Simulation summary

| Crystal | System | Theory | Remark | Result |
|---|---|---|---|---|
| a shorted capacitor of wurtzite Al0.67Sc0.33N (0001) between SrO-ended SrNbO3(001) electrodes | 8 cation planes thick, ordered alloy with zigzag chains of the rarer cation, cubic perovskite SrNbO3 strained to fit the film, abrupt single-domain model, planes counted from the interface that the polarization points away from | r2SCAN+rVV10 | not checked against measurements; an electrode reconstructed | plane-resolved DOS at E = E_F in cation plane no. 1 0.00013 per eV per cation; plane-resolved DOS at E = E_F in cation plane no. 2 7.5e-05 per eV per cation; plane-resolved DOS at E = E_F in cation plane no. 3 0.00038 per eV per cation; plane-resolved DOS at E = E_F in cation plane no. 4 0.0028 per eV per cation; plane-resolved DOS at E = E_F in cation plane no. 5 0.017 per eV per cation; plane-resolved DOS at E = E_F in cation plane no. 6 0.063 per eV per cation |
| shorted KNbO₃ FeCAP (P4mm phase, (001) orientation) with VO₂-terminated SrVO₃(001) on both sides | 17 cation planes thick, ending in KO, cubic perovskite SrVO3 strained to fit the film, abrupt single-domain model, planes counted from the interface that the polarization points away from | r2SCAN+rVV10 | not checked against measurements | plane-resolved DOS at E = E_F in cation plane no. 1 0.0064 per eV per cation; plane-resolved DOS at E = E_F in cation plane no. 2 0.063 per eV per cation; plane-resolved DOS at E = E_F in cation plane no. 3 0.00079 per eV per cation; plane-resolved DOS at E = E_F in cation plane no. 4 0.0086 per eV per cation; plane-resolved DOS at E = E_F in cation plane no. 5 0.00011 per eV per cation; plane-resolved DOS at E = E_F in cation plane no. 6 0.0013 per eV per cation |
| short-circuited TiN(111)/GaN(0001)/TiN(111) capacitor with a wurtzite film and N-terminated electrodes | 8 cation layers, rock-salt TiN strained to match the film, abrupt interfaces, single domain, layers numbered along the polarization direction | r2SCAN+rVV10 | not checked against measurements; the electrode is strained by up to 6.6%; an electrode reconstructed | plane-resolved DOS at E = E_F in cation plane no. 1 0.0050 per eV per cation; plane-resolved DOS at E = E_F in cation plane no. 2 0.00039 per eV per cation; plane-resolved DOS at E = E_F in cation plane no. 3 3.5e-05 per eV per cation; plane-resolved DOS at E = E_F in cation plane no. 4 9.4e-06 per eV per cation; plane-resolved DOS at E = E_F in cation plane no. 5 2.5e-05 per eV per cation; plane-resolved DOS at E = E_F in cation plane no. 6 0.00010 per eV per cation |
| wurtzite GaN(0001) sandwiched between short-circuited Zr-terminated ZrB₂(0001) electrodes | 8 cation layers thick, AlB₂-type ZrB₂ strained to match the film, single domain with abrupt interfaces, layers numbered along the polarization direction | r2SCAN+rVV10 | not checked against measurements | plane-resolved DOS at E = E_F in cation plane no. 1 0.074 per eV per cation; plane-resolved DOS at E = E_F in cation plane no. 2 0.021 per eV per cation; plane-resolved DOS at E = E_F in cation plane no. 3 0.010 per eV per cation; plane-resolved DOS at E = E_F in cation plane no. 4 0.0038 per eV per cation; plane-resolved DOS at E = E_F in cation plane no. 5 0.0014 per eV per cation; plane-resolved DOS at E = E_F in cation plane no. 6 0.0012 per eV per cation |
| orthorhombic (Pca2_1) Hf₀.₅Zr₀.₅O₂(111) ferroelectric capacitor with Ru(0001) electrodes at zero bias | 6 cation planes thick, ordered alloy, hcp Ru strained to fit the film, abrupt single-domain model, polarization counted from cubic fluorite, with 1/2 N added for each outermost cation at its top interface, polarized away from the top interface, planes counted from the interface that the polarization points away from | r2SCAN+rVV10 | not checked against measurements | plane-resolved DOS at E = E_F in cation plane no. 1 0.032 per eV per cation; plane-resolved DOS at E = E_F in cation plane no. 2 0.0016 per eV per cation; plane-resolved DOS at E = E_F in cation plane no. 3 0.00011 per eV per cation; plane-resolved DOS at E = E_F in cation plane no. 4 0.00029 per eV per cation; plane-resolved DOS at E = E_F in cation plane no. 5 0.0053 per eV per cation; plane-resolved DOS at E = E_F in cation plane no. 6 0.11 per eV per cation |
| shorted capacitor of monoclinic (P21/c) ZrO2 (001) between Ti-ended TiN(111) electrodes | 8 cation planes thick, clamped to the polar phase's lattice, twofold axis a along the polar phase's long axis, rock-salt TiN strained to fit the film, abrupt single-domain model, planes counted from an interface, mean of both sides | r2SCAN+rVV10 | not checked against measurements | plane-resolved DOS at E = E_F in cation plane no. 1 0.23 per eV per cation; plane-resolved DOS at E = E_F in cation plane no. 2 0.023 per eV per cation; plane-resolved DOS at E = E_F in cation plane no. 3 0.0020 per eV per cation; plane-resolved DOS at E = E_F in cation plane no. 4 0.00015 per eV per cation |
| short-circuited LaNiO₃(001)/HfO₂(001)/LaNiO₃(001) capacitor with a polar Pca2_1 film and LaO-terminated electrodes | 8 cation planes thick, cubic perovskite LaNiO3 strained to fit the film, abrupt single-domain model, polarization counted from cubic fluorite, planes counted from the interface that the polarization points away from | r2SCAN+rVV10 | not checked against measurements; the electrode is strained by up to 6.6%; an electrode reconstructed | plane-resolved DOS at E = E_F in cation plane no. 1 0.0048 per eV per cation; plane-resolved DOS at E = E_F in cation plane no. 2 0.00036 per eV per cation; plane-resolved DOS at E = E_F in cation plane no. 3 2.3e-05 per eV per cation; plane-resolved DOS at E = E_F in cation plane no. 4 1.9e-06 per eV per cation; plane-resolved DOS at E = E_F in cation plane no. 5 4.5e-07 per eV per cation; plane-resolved DOS at E = E_F in cation plane no. 6 5.1e-06 per eV per cation |
| a shorted capacitor of wurtzite GaN (0001) between Si-ended CoSi2(111) electrodes | 8 cation planes thick, fluorite-type CoSi2 strained to fit the film, abrupt single-domain model, planes counted from the interface that the polarization points away from | r2SCAN+rVV10 | not checked against measurements; an electrode reconstructed | plane-resolved DOS at E = E_F in cation plane no. 1 0.010 per eV per cation; plane-resolved DOS at E = E_F in cation plane no. 2 0.0010 per eV per cation; plane-resolved DOS at E = E_F in cation plane no. 3 0.00019 per eV per cation; plane-resolved DOS at E = E_F in cation plane no. 4 6.3e-05 per eV per cation; plane-resolved DOS at E = E_F in cation plane no. 5 0.00025 per eV per cation; plane-resolved DOS at E = E_F in cation plane no. 6 0.0014 per eV per cation |
| ferroelectric Pca2_1 HfO₂(001) film sandwiched between Ti-terminated TiN(111) electrodes under short-circuit conditions | slab spanning 6 cation planes, NaCl-structure TiN constrained to the film's in-plane lattice, one domain, abrupt interfaces, P referenced to cubic fluorite and directed away from the interface where plane numbering starts | r2SCAN+rVV10 | not checked against measurements | plane-resolved DOS at E = E_F in cation plane no. 1 0.22 per eV per cation; plane-resolved DOS at E = E_F in cation plane no. 2 0.010 per eV per cation; plane-resolved DOS at E = E_F in cation plane no. 3 0.0013 per eV per cation; plane-resolved DOS at E = E_F in cation plane no. 4 0.0016 per eV per cation; plane-resolved DOS at E = E_F in cation plane no. 5 0.019 per eV per cation; plane-resolved DOS at E = E_F in cation plane no. 6 0.29 per eV per cation |
| orthorhombic (Pca2_1) Hf₀.₅Zr₀.₅O₂(001) ferroelectric capacitor with W(110) electrodes at zero bias | 8 cation planes thick, ordered alloy, bcc W strained to fit the film, abrupt single-domain model, polarization counted from cubic fluorite, with 1/2 N added for each outermost cation at its top interface, polarized away from the top interface, planes counted from the interface that the polarization points away from | r2SCAN+rVV10 | not checked against measurements | plane-resolved DOS at E = E_F in cation plane no. 1 0.065 per eV per cation; plane-resolved DOS at E = E_F in cation plane no. 2 0.0042 per eV per cation; plane-resolved DOS at E = E_F in cation plane no. 3 0.00018 per eV per cation; plane-resolved DOS at E = E_F in cation plane no. 4 1.9e-05 per eV per cation; plane-resolved DOS at E = E_F in cation plane no. 5 4.5e-05 per eV per cation; plane-resolved DOS at E = E_F in cation plane no. 6 0.00055 per eV per cation |
| a shorted capacitor of polar (Pca21) Hf0.5Zr0.5O2 (001) on Ti-ended TiN(111) and under W(110) | 8 cation planes thick, ordered alloy, rock-salt TiN and bcc W strained to fit the film, abrupt single-domain model, polarization counted from cubic fluorite, polarized away from the top interface, planes counted from the interface that the polarization points away from | r2SCAN+rVV10 | not checked against measurements; the film became distorted at an interface | plane-resolved DOS at E = E_F in cation plane no. 1 0.12 per eV per cation; plane-resolved DOS at E = E_F in cation plane no. 2 0.0076 per eV per cation; plane-resolved DOS at E = E_F in cation plane no. 3 0.00051 per eV per cation; plane-resolved DOS at E = E_F in cation plane no. 4 0.00010 per eV per cation; plane-resolved DOS at E = E_F in cation plane no. 5 0.00056 per eV per cation; plane-resolved DOS at E = E_F in cation plane no. 6 0.0088 per eV per cation |
| short-circuited CoSi₂(111)/AlN(0001)/CoSi₂(111) capacitor with a wurtzite film and Si-terminated electrodes | 8 cation planes thick, fluorite-type CoSi2 strained to fit the film, abrupt single-domain model, planes counted from the interface that the polarization points away from | r2SCAN+rVV10 | not checked against measurements; an electrode reconstructed | plane-resolved DOS at E = E_F in cation plane no. 1 0.0018 per eV per cation; plane-resolved DOS at E = E_F in cation plane no. 2 0.00016 per eV per cation; plane-resolved DOS at E = E_F in cation plane no. 3 1.6e-05 per eV per cation; plane-resolved DOS at E = E_F in cation plane no. 4 4.3e-06 per eV per cation; plane-resolved DOS at E = E_F in cation plane no. 5 5.9e-05 per eV per cation; plane-resolved DOS at E = E_F in cation plane no. 6 0.00046 per eV per cation |